W(110) (clean surface), surface W atom (bonded to 10 W, and to I of the adsorbate; level with the adsorbate-free surface's top heavy atom; one of 4 alike) beside reacted SiH2I2 (split into SiH2 (on W) and 2 × I (on W)), coverage 0.88 per nm² by r2SCAN+rVV10 (remark: other products may be lower) -> length of the shortest tungsten–tungsten bond 2.67 Å, maximum W–W bond length 3.15 Å, tungsten–iodine bond distance to the adsorbate 2.80 Å